Calculated properties

crystal	system	method	remark	result
a-In-Ga-O (cation ratio In:Ga = 1:2)	O atom (bonded to 3 Ga; 3.43 Å from the defect) at interstitial H (charge +1; as a hydroxyl; nearest metals Ga at 2.6 Å, Ga at 2.6 Å, Ga at 2.7 Å, Ga at 3.1 Å and In at 3.3 Å)	LAK on r2SCAN geometries	such values missed their lab check; a learned potential made the glass; includes a lasting rearrangement of the glass	quadrupole coupling C_Q of ¹⁷O 5.62 MHz
a-Ga-Zn-O (cation ratio Ga:Zn = 1:2)	O atom (bonded to 1 Ga and 2 Zn at 1.80 to 1.95 Å), pristine structure from quench run 6	LAK on r2SCAN geometries	such values missed their lab check; a learned potential made the glass	quadrupole coupling C_Q of ¹⁷O 3.71 MHz
amorphous InGaZnO4 of low density (5.53 g/cm³)	O atom (bonded to 1 Ga and 2 Zn; 2.64 Å from the defect) at an O vacancy with one H 2.2 Å away (charge -1; as H on metal; the missing O was bonded to 2 In and 1 Ga; the metals nearest to the vacant site are In at 1.4 Å, In at 1.9 Å, Ga at 2.9 Å, Zn at 3.0 Å and Ga at 3.1 Å)	LAK on r2SCAN geometries	such values missed their lab check; a learned potential made the glass; it may ionize in a larger cell; metals trap two of the electrons, and in HSE06 such forms are almost never as stable as charge +1	quadrupole coupling C_Q of ¹⁷O 4.73 MHz
amorphous Ga-Zn oxide (Ga:Zn = 5:1)	O atom (bonded to 3 Ga and 1 Zn at 1.90 to 2.13 Å), defect-free, quenched sample 7	LAK on r2SCAN geometries	such values missed their lab check; a learned potential made the glass; the sign means little, as η is near 1	quadrupole coupling C_Q of ¹⁷O 2.15 MHz
a-In-Zn-O (cation ratio In:Zn = 1:1)	O atom (bonded to 3 In and 1 Zn; 3.41 Å from the defect) at interstitial H (charge -1; as H on metal; nearest metals Zn at 1.6 Å, In at 2.0 Å, Zn at 2.4 Å, Zn at 2.7 Å and Zn at 3.1 Å)	DFT (r2SCAN)	such values missed their lab check; a learned potential made the glass; usually not the lowest form at this charge; includes a lasting rearrangement of the glass; the sign means little, as η is near 1	quadrupole coupling C_Q of ¹⁷O -1.22 MHz; field-gradient asymmetry η 0.99
amorphous In-Ga oxide (In:Ga = 2:1)	O atom (bonded to 1 In and 2 Ga; 3.77 Å from the defect) at interstitial H (charge -1; as H on metal; nearest metals In at 1.8 Å, In at 2.0 Å, Ga at 2.7 Å, In at 3.5 Å and In at 3.6 Å)	LAK on r2SCAN geometries	such values missed their lab check; a learned potential made the glass; usually not the lowest form at this charge; includes a lasting rearrangement of the glass	quadrupole coupling C_Q of ¹⁷O 5.04 MHz
amorphous In-Ga-Zn oxide (In:Ga:Zn = 2:1:3)	O atom (bonded to 1 In and 2 Zn; to 1 In and 3 Zn without the defect; 3.28 Å from the defect) at interstitial H (charge -1; as H on metal; nearest metals Zn at 1.7 Å, In at 1.9 Å, Zn at 2.9 Å, Zn at 3.4 Å and Ga at 3.5 Å)	HSE06 on r2SCAN geometries	such values missed their lab check; a learned potential made the glass; usually not the lowest form at this charge; includes a lasting rearrangement of the glass	quadrupole coupling C_Q of ¹⁷O 3.71 MHz
amorphous In-Zn oxide (In:Zn = 1:3)	O atom (bonded to 1 In and 3 Zn at 1.89 to 2.10 Å), defect-free, quenched sample 7	LAK on r2SCAN geometries	such values missed their lab check; a learned potential made the glass	quadrupole coupling C_Q of ¹⁷O -3.68 MHz
amorphous multicomponent oxide with In, Ga and Zn cations in a mole ratio of 3:2:1	O atom (bonded to 2 In and 1 Ga; 3.20 Å from the defect) at an O vacancy (charge +2; the missing O was bonded to 4 In; nearest metals In at 2.4 Å, In at 2.4 Å, In at 2.6 Å, In at 2.7 Å and Ga at 3.3 Å)	LAK on r2SCAN geometries	such values missed their lab check; a learned potential made the glass; includes a lasting rearrangement of the glass	quadrupole coupling C_Q of ¹⁷O 5.41 MHz
amorphous Ga-Zn oxide (Ga:Zn = 2:1)	O atom (bonded to 2 Ga and 1 Zn at 1.82 to 2.05 Å), defect-free, quenched sample 8	r2SCAN with semicore states	such values missed their lab check; a learned potential made the glass; the sign means little, as η is near 1	quadrupole coupling C_Q of ¹⁷O 4.88 MHz
amorphous In-Ga-Zn oxide (In:Ga:Zn = 1:1:4)	O atom (bonded to 2 Ga and 1 Zn; 2.80 Å from the defect) at an O vacancy holding one H (charge +1; as H on metal; the missing O was bonded to 1 In, 1 Ga and 2 Zn; nearest metals Ga at 1.8 Å, Zn at 2.0 Å, In at 2.5 Å, Zn at 2.6 Å and Ga at 3.2 Å)	HSE06 on r2SCAN geometries	such values missed their lab check; a learned potential made the glass; the sign means little, as η is near 1	quadrupole coupling C_Q of ¹⁷O 4.09 MHz
amorphous Ga2O3	O atom (bonded to 4 Ga; 3.01 Å from the defect) at interstitial H (charge +1; as a hydroxyl; nearest metals Ga at 2.5 Å, Ga at 2.5 Å, Ga at 2.6 Å, Ga at 2.8 Å and Ga at 2.8 Å)	HSE06 on r2SCAN geometries	such values missed their lab check; a learned potential made the glass; the sign means little, as η is near 1	quadrupole coupling C_Q of ¹⁷O -2.35 MHz
a-Ga-Zn-O (cation ratio Ga:Zn = 1:1)	O atom (bonded to 3 Ga at 1.83 to 1.89 Å), pristine structure from quench run 7	LAK on r2SCAN geometries	such values missed their lab check; a learned potential made the glass	quadrupole coupling C_Q of ¹⁷O 4.61 MHz
amorphous multicomponent oxide with In, Ga and Zn cations in a mole ratio of 1:4:1	O atom (bonded to 1 In, 1 Ga and 1 Zn; 3.58 Å from the defect) (the lower in coupling of 2 such) at an O vacancy (charge +2; the missing O was bonded to 2 Ga and 1 Zn; nearest metals Zn at 2.0 Å, Ga at 2.3 Å, Ga at 2.6 Å, In at 3.0 Å and Ga at 3.7 Å)	HSE06 on r2SCAN geometries	such values missed their lab check; a learned potential made the glass; includes a lasting rearrangement of the glass	quadrupole coupling C_Q of ¹⁷O 5.00 MHz
a-In-Zn-O (cation ratio In:Zn = 1:2)	O atom (of a hydroxyl; neighbours Zn at 1.98 Å (which has 4 O), Zn at 2.07 Å (4 O), Zn at 2.08 Å (4 O); H at 1.003 Å; 1.0 Å from the defect) at interstitial H (charge -1; as a hydroxyl; nearest metals Zn at 2.2 Å, Zn at 2.4 Å, Zn at 2.5 Å, Zn at 2.5 Å and Zn at 2.6 Å)	LAK on r2SCAN geometries	such values missed their lab check; a learned potential made the glass; it may ionize in a larger cell; metals trap two of the electrons, and in HSE06 such forms are almost never as stable as charge +1; includes a lasting rearrangement of the glass	quadrupole coupling C_Q of ¹⁷O -3.97 MHz; field-gradient asymmetry η 0.14
a-In-Zn-O (cation ratio In:Zn = 2:1)	O atom (bonded to 3 In and 1 Zn; 2.80 Å from the defect) at interstitial H (charge +1; as a hydroxyl; nearest metals Zn at 2.4 Å, Zn at 2.5 Å, Zn at 2.5 Å, In at 2.8 Å and Zn at 2.9 Å)	DFT (r2SCAN)	such values missed their lab check; a learned potential made the glass; the sign means little, as η is near 1	quadrupole coupling C_Q of ¹⁷O -2.84 MHz; field-gradient asymmetry η 0.91
amorphous multicomponent oxide with In, Ga and Zn cations in a mole ratio of 2:3:1	O atom (bonded to 2 In and 2 Zn; 3.87 Å from the defect) at interstitial H (charge -1; as H on metal; nearest metals Ga at 1.7 Å, In at 1.9 Å, Ga at 2.8 Å, Ga at 3.0 Å and Ga at 3.0 Å)	HSE06 on r2SCAN geometries	such values missed their lab check; a learned potential made the glass; usually not the lowest form at this charge	quadrupole coupling C_Q of ¹⁷O -2.95 MHz
amorphous In-Zn oxide (In:Zn = 1:5)	O atom (bonded to 1 In and 3 Zn; 3.41 Å from the defect) at an O vacancy holding one H (charge +1; as H on metal; the missing O was bonded to 1 In and 3 Zn; nearest metals Zn at 2.1 Å, Zn at 2.2 Å, Zn at 2.4 Å, In at 2.4 Å and Zn at 3.1 Å)	LAK on r2SCAN geometries	such values missed their lab check; a learned potential made the glass	quadrupole coupling C_Q of ¹⁷O 2.88 MHz
a-In-Ga-O (cation ratio In:Ga = 1:1)	O atom (bonded to 2 In and 1 Ga; 3.73 Å from the defect) at interstitial H (charge +1; as a hydroxyl; nearest metals Ga at 2.4 Å, Ga at 2.5 Å, Ga at 2.5 Å, Ga at 2.6 Å and In at 3.2 Å)	LAK on r2SCAN geometries	such values missed their lab check; a learned potential made the glass	quadrupole coupling C_Q of ¹⁷O 5.02 MHz
amorphous multicomponent oxide with In, Ga and Zn cations in a mole ratio of 1:3:6	O atom (bonded to 1 In, 1 Ga and 1 Zn; 2.90 Å from the defect) at an O vacancy (charge 0; the missing O was bonded to 1 In, 1 Ga and 2 Zn; nearest metals Zn at 1.6 Å, Zn at 1.7 Å, In at 2.2 Å, Ga at 2.4 Å and Zn at 2.8 Å)	LAK on r2SCAN geometries	such values missed their lab check; a learned potential made the glass	quadrupole coupling C_Q of ¹⁷O 5.29 MHz
a-In-Zn-O (cation ratio In:Zn = 5:1)	O atom (bonded to 3 In; 3.28 Å from the defect) at an O vacancy (charge 0; the missing O was bonded to 4 In; nearest metals In at 1.9 Å, In at 1.9 Å, In at 2.3 Å, In at 2.4 Å and In at 3.8 Å)	DFT (r2SCAN)	such values missed their lab check; a learned potential made the glass; it may ionize in a larger cell	quadrupole coupling C_Q of ¹⁷O 4.16 MHz; field-gradient asymmetry η 0.30
amorphous multicomponent oxide with In, Ga and Zn cations in a mole ratio of 3:1:2	O atom (bonded to 3 In and 1 Zn; 2.88 Å from the defect) at an O vacancy holding two H (charge +2; as one H on metal and a hydroxyl; the missing O was bonded to 4 In; nearest metals In at 2.1 Å, In at 2.3 Å, In at 2.3 Å, In at 2.6 Å and Ga at 3.5 Å)	LAK on r2SCAN geometries	such values missed their lab check; a learned potential made the glass	quadrupole coupling C_Q of ¹⁷O 3.65 MHz
a-In-Ga-O (cation ratio In:Ga = 3:1)	O atom (bonded to 3 In; 1.73 Å from the defect) at interstitial H (charge +1; as a hydroxyl; nearest metals Ga at 2.4 Å, In at 2.6 Å, In at 2.7 Å, In at 2.9 Å and In at 3.1 Å)	DFT (r2SCAN)	such values missed their lab check; a learned potential made the glass	quadrupole coupling C_Q of ¹⁷O 3.88 MHz; field-gradient asymmetry η 0.72
a-Ga-Zn-O (cation ratio Ga:Zn = 1:5)	O atom (bonded to 4 Zn; 3.48 Å from the defect) at interstitial H (charge -1; as a hydroxyl; nearest metals Zn at 2.4 Å, Zn at 2.5 Å, Zn at 2.5 Å, Zn at 2.8 Å and Zn at 3.1 Å)	HSE06 on r2SCAN geometries	such values missed their lab check; a learned potential made the glass; it may ionize in a larger cell; metals trap two of the electrons, and in HSE06 such forms are almost never as stable as charge +1	quadrupole coupling C_Q of ¹⁷O -1.95 MHz
amorphous multicomponent oxide with In, Ga and Zn cations in a mole ratio of 10:1:1	O atom (bonded to 3 In; 3.57 Å from the defect) at an O vacancy holding one H (charge +1; as H on metal; the missing O was bonded to 2 In and 1 Ga; nearest metals In at 1.8 Å, In at 2.2 Å, Ga at 2.8 Å, In at 3.2 Å and In at 3.6 Å)	DFT (r2SCAN)	such values missed their lab check; a learned potential made the glass	quadrupole coupling C_Q of ¹⁷O 4.89 MHz; field-gradient asymmetry η 0.66
amorphous In-Ga oxide (In:Ga = 1:5)	O atom (bonded to 2 In and 1 Ga; to 3 In and 1 Ga without the defect; 3.63 Å from the defect) at interstitial H (charge +1; as a hydroxyl; nearest metals Ga at 2.3 Å, In at 2.6 Å, Ga at 2.7 Å, In at 2.9 Å and In at 2.9 Å)	LAK on r2SCAN geometries	such values missed their lab check; a learned potential made the glass	quadrupole coupling C_Q of ¹⁷O 4.59 MHz